Calculated properties

1. Tl$_{3}$NbO$_{4}$ (thallium niobium oxide) in Imm2, No. 44: DFT-LDA calculated E$_{gap}$ 2.08 eV
2. intermetallic ZrRuFeSn in F$\bar{4}$3m, No. 216: HSE06 hybrid DFT calculated E$_{gap}$ 1.27 eV
3. YIn$_{2}$Ga$_{2}$N$_{5}$ (yttrium indium gallium nitride) in Imm2, No. 44, in the unit cell of ScIn$_{2}$Ga$_{2}$N$_{5}$: BEEF-vdW calculated E$_{gap}$ 0.58 eV
4. MgSnBr6 in R-3, -3% biaxial strain in the (0001) plane: DFT-LDA calculated E$_{gap}$ 1.14 eV
5. Sn3Ge2Si3 in P3m1, at 1 GPa: r2SCAN meta-GGA calculated E$_{gap}$ 0.00 eV
6. intermetallic Nb$_{2}$Pt in I4/mcm, No. 140, -0.8% biaxial strain parallel to (001): MS-PBEl calculated E$_{gap}$ 0.00 eV [measured: unstrained Nb2Pt (P42/mnm): band gap 0 eV (a metal, no gap)]
7. Al$_{3}$InSb$_{4}$ (aluminum indium antimonide) in P$\bar{4}$3m, No. 215: B3PW91 calculated E$_{gap}$ 1.89 eV
8. magnesium hexafluorostannate in Fm$\bar{3}$m, No. 225: DFT-LDA calculated E$_{gap}$ 4.77 eV
9. zinc hexafluorozirconate in R$\bar{3}$, No. 148, uniaxial [0001] strain of +0.8%: HSE06 hybrid DFT calculated E$_{gap}$ 8.78 eV
10. γ-MoC in P-6m2, +1% biaxial strain in the (0001) plane: HSE03 calculated E$_{gap}$ 0.00 eV [measured: unstrained MoC (NaCl type, Fm-3m): band gap 0 eV (a metal, no gap)]
11. bismuth oxysulfide in P$\bar{3}$m1, No. 164: DD-r²SCANH calculated E$_{gap}$ 2.40 eV
12. TiRh2Al3 in P4/mmm, +0.75% biaxial strain in the (001) plane: HISS calculated E$_{gap}$ 0.00 eV
13. Sr$_{2}$ZnTe$_{2}$F$_{2}$ in P$\bar{4}$m2, No. 115, +3.6% biaxial strain parallel to (100): TM (remark: doubtful: the cell may not be fully relaxed) calculated E$_{gap}$ 1.45 eV
14. Au$_{2}$Al$_{2}$SSe$_{3}$ in C2, No. 5: HSE06 hybrid DFT calculated E$_{gap}$ 2.72 eV
15. Zr$_{4}$Rh$_{4}$Bi$_{3}$Sb (zirconium rhodium bismuth antimonide) in P$\bar{4}$3m, No. 215: HSE06 hybrid DFT calculated E$_{gap}$ 1.39 eV
16. monoclinic gallium(III) sulfide in Cc, No. 9, +2.4% biaxial strain parallel to (001): AM05 calculated E$_{gap}$ 1.82 eV [measured: unstrained Ga2S3 (Cc): band gap 3.2 eV]